AlOs in Pm-3m, N interstitial migration, exposed to N2 at 1 bar, extrapolated from infinite dilution, ignoring compound formation by PBEsol + harmonic transition-state theory on rescaled r2SCAN geometries and vibrations (remark: not checked against measurements) → common logarithm of the permeability coefficient in atoms per metre per second at 100 °C -17.0, common logarithm of the permeability coefficient in atoms per metre per second at 400 °C -1.2, common logarithm of the permeability coefficient in atoms per metre per second at 800 °C 6.2
NTi in Fm-3m, S interstitial migration, at rest S takes a site of N and pushes that atom out, under 1 bar of S2, as if the solution stayed dilute and no compound formed by r2SCAN + harmonic transition-state theory (remark: not checked against measurements; the small cell strains the interstitial, raising its energy; the small cell strains the saddle, raising its energy) → common logarithm of the permeability coefficient in atoms per metre per second at 100 °C -113.6, common logarithm of the permeability coefficient in atoms per metre per second at 400 °C -55.1, common logarithm of the permeability coefficient in atoms per metre per second at 800 °C -27.9
W in Im-3m, O migration by the interstitial mechanism, under 1 bar each of H2O and H2, as if the solution stayed dilute and no compound formed by PBEsol + harmonic transition-state theory on rescaled r2SCAN geometries and vibrations (remark: the same calculation in r2SCAN missed its lab check on diffusivities) → common logarithm of the permeability coefficient in atoms per metre per second at 100 °C -24.1, common logarithm of the permeability coefficient in atoms per metre per second at 400 °C -4.3, common logarithm of the permeability coefficient in atoms per metre per second at 800 °C 5.0
Ni2Si in Pnma, H interstitial migration, tunneling neglected, along the fastest direction [010], p(H2) = 1 bar, assuming a dilute solution and no compound formation by PBEsol + harmonic transition-state theory on rescaled r2SCAN geometries and vibrations (remark: not checked against measurements; reaching this path from the most stable site may cost more) → common logarithm of the permeability coefficient in atoms per metre per second at 100 °C 2.5, common logarithm of the permeability coefficient in atoms per metre per second at 400 °C 10.1, common logarithm of the permeability coefficient in atoms per metre per second at 800 °C 13.6
Zr in P6_3/mmc, O interstitial migration, along the fastest axis, almost isotropic, H2O and H2 partial pressures of 1 bar each, dilute-solution approximation, compound formation neglected by r2SCAN + harmonic transition-state theory (remark: this method missed its lab check on diffusivities; beyond the dilute limit, so only a formal value) → common logarithm of the permeability coefficient in atoms per metre per second at 100 °C 43.5, common logarithm of the permeability coefficient in atoms per metre per second at 400 °C 33.3, common logarithm of the permeability coefficient in atoms per metre per second at 800 °C 28.7
Ir in Fm-3m, Br interstitial migration, exposed to Br2 at 1 bar, extrapolated from infinite dilution, ignoring compound formation by PBEsol + harmonic transition-state theory on rescaled r2SCAN geometries and vibrations (remark: not checked against measurements; the small cell strains the interstitial, raising its energy; the small cell strains the saddle, raising its energy) → common logarithm of the permeability coefficient in atoms per metre per second at 100 °C -148.2, common logarithm of the permeability coefficient in atoms per metre per second at 400 °C -74.3, common logarithm of the permeability coefficient in atoms per metre per second at 800 °C -39.9
Rh in Fm-3m, Cl migration by the interstitial mechanism, under 1 bar of Cl2, as if the solution stayed dilute and no compound formed by r2SCAN+rVV10 + harmonic transition-state theory on rescaled r2SCAN geometries and vibrations (remark: not checked against measurements; the small cell strains the interstitial, raising its energy; the small cell strains the saddle, raising its energy) → common logarithm of the permeability coefficient in atoms per metre per second at 100 °C -72.3, common logarithm of the permeability coefficient in atoms per metre per second at 400 °C -32.3, common logarithm of the permeability coefficient in atoms per metre per second at 800 °C -13.7
Cu in Fm-3m, N interstitial migration, exposed to N2 at 1 bar, extrapolated from infinite dilution, ignoring compound formation by RPBE + harmonic transition-state theory on rescaled r2SCAN geometries and vibrations (remark: the same calculation in r2SCAN missed its lab check on diffusivities) → common logarithm of the permeability coefficient in atoms per metre per second at 100 °C -25.5, common logarithm of the permeability coefficient in atoms per metre per second at 400 °C -5.7, common logarithm of the permeability coefficient in atoms per metre per second at 800 °C 3.5
Ni3Si in Pm-3m, N interstitial migration, exposed to N2 at 1 bar, extrapolated from infinite dilution, ignoring compound formation by PBEsol + harmonic transition-state theory on rescaled r2SCAN geometries and vibrations (remark: not checked against measurements; reaching this path from the most stable site may cost more) → common logarithm of the permeability coefficient in atoms per metre per second at 100 °C -22.5, common logarithm of the permeability coefficient in atoms per metre per second at 400 °C -4.4, common logarithm of the permeability coefficient in atoms per metre per second at 800 °C 4.0
AlNi3 in Pm-3m, Cl interstitial migration, exposed to Cl2 at 1 bar, extrapolated from infinite dilution, ignoring compound formation by r2SCAN+rVV10 + harmonic transition-state theory on rescaled r2SCAN geometries and vibrations (remark: not checked against measurements; run without spin, though r2SCAN would give the crystal moments; the small cell strains the interstitial, raising its energy; the small cell strains the saddle, raising its energy) → common logarithm of the permeability coefficient in atoms per metre per second at 100 °C -53.1, common logarithm of the permeability coefficient in atoms per metre per second at 400 °C -21.6, common logarithm of the permeability coefficient in atoms per metre per second at 800 °C -6.9
Ru in P63/mmc, B migration by the interstitial mechanism, in the fastest direction, along [001], under 1 bar each of B2H6 and H2, as if the solution stayed dilute and no compound formed by r2SCAN+rVV10 + harmonic transition-state theory on rescaled r2SCAN geometries and vibrations (remark: the same calculation in r2SCAN missed its lab check on diffusivities; beyond the dilute limit, so only a formal value) → common logarithm of the permeability coefficient in atoms per metre per second at 400 °C 8.0, common logarithm of the permeability coefficient in atoms per metre per second at 800 °C 15.4
Ta2N in P-31m, F migration by the interstitial mechanism, in the fastest direction, within the (001) plane, under 1 bar each of HF and H2, as if the solution stayed dilute and no compound formed by RPBE + harmonic transition-state theory on rescaled r2SCAN geometries and vibrations (remark: not checked against measurements; reaching this path from the most stable site may cost more) → common logarithm of the permeability coefficient in atoms per metre per second at 100 °C -33.5, common logarithm of the permeability coefficient in atoms per metre per second at 400 °C -10.9, common logarithm of the permeability coefficient in atoms per metre per second at 800 °C -0.4